DFT results

* isolated Bi(ads) at step B (triangular microfacet) of Pt(111): PBEsol closest Pt contact distance at the base of the step 2.77 Å, AIM atomic charge at the step's foot 0.78 e, Hirshfeld spin moment, absolute value, at the step's foot 0.00 μ_B